Crystal & Symmetry & Theory & Remark & Result \\
\hline
CaCdHf$_{2}$O$_{6}$ & R$\bar{3}$, #148 & hybrid DFT (HSE06) & - & bandgap calculated with spin–orbit coupling (SOC) 5.25 eV \\
ScAs (100) [Fm$\bar{3}$m]/ZnO (11$\bar{2}$0) [P6$_{3}$mc] junction & - & r2SCAN+rVV10 & - & minimum interfacial distance 2.08 Å; interfacial dipole energy -0.232 eV \\
Im-3m Na(111) on Fd-3m Si(111) & - & r2SCAN+rVV10 & - & minimum interfacial distance 2.89 Å \\
interface between Pb and In$_{2}$AsP (110) & - & DFT (r2SCAN) & - & energy per unit interface area 0.526 J m-2 \\
RaLaFe2O5 & P4/mmm & DFT (r2SCAN) & - & lattice mismatch strain on Fe(001) (best symmetry-preserving match) 1.3 %; area of the smallest cell lattice-matched to iron (001) to within 2% 16 Å²; misfit strain for the best simple symmetry-preserving match to Fe(001) 1.3 %; ε$_{misfit}$ on Fe(001) (best simple lattice match) 1.3 % \\
CdTe/Zn$_{0.125}$Cd$_{0.5}$Mg$_{0.375}$Te heterostructure (substrate: CdTe(001)) & - & HSE06 with spin–orbit coupling & - & E$_{c}$(Zn$_{0.125}$Cd$_{0.5}$Mg$_{0.375}$Te) - E$_{c}$(CdTe) 0.351 eV; E$_{v}$(CdTe) - E$_{v}$(Zn$_{0.125}$Cd$_{0.5}$Mg$_{0.375}$Te) 0.206 eV; computed band gap of CdTe 1.27 eV; computed band gap of Zn$_{0.125}$Cd$_{0.5}$Mg$_{0.375}$Te 1.82 eV \\
Co$_{2}$FeAl (100) [Fm$\bar{3}$m]/ZnGa$_{2}$O$_{4}$ (100) [Fd$\bar{3}$m] junction & - & r2SCAN+rVV10 & - & minimum interfacial distance 1.75 Å; interfacial dipole energy -1.93 eV \\
LaIrSiO & P4/nmm, #129 & DFT (r2SCAN) & - & bulk elastic modulus 106 GPa \\
film of ZrS$_{2}$ (0001) [P$\bar{3}$m1] on As$_{2}$S$_{3}$ (010) [P2$_{1}$/c] & - & r2SCAN+rVV10 with HSE06 band edges & - & E$_{v}$(ZrS$_{2}$) - E$_{v}$(As$_{2}$S$_{3}$) -0.563 eV; E$_{c}$(ZrS$_{2}$) - E$_{c}$(As$_{2}$S$_{3}$) -1.60 eV \\
monolayer MoSSe (Se side down) on HfTe2 & - & r2SCAN+rVV10 with HSE06 band edges & this method failed a lab check: a barrier's change between two contacts, against spectra & n-type barrier height 1.21 eV; p-type barrier height 0.740 eV \\
Fm-3m SrCl2(111) on P-3m1 Er2O2Se(0001) & - & r2SCAN+rVV10 with HSE06 band edges & 4f levels left out & E$_{v}$(SrCl$_{2}$) - E$_{v}$(Er$_{2}$O$_{2}$Se) -3.14 eV; E$_{c}$(SrCl$_{2}$) - E$_{c}$(Er$_{2}$O$_{2}$Se) 0.535 eV \\
SrF$_{2}$ (110) [Fm$\bar{3}$m]/NdOCl (001) [P4/nmm] junction & - & r2SCAN+rVV10 & - & work of separation W$_{sep}$ 0.344 J m-2; minimum interfacial distance 2.99 Å; interfacial dipole energy -0.291 eV \\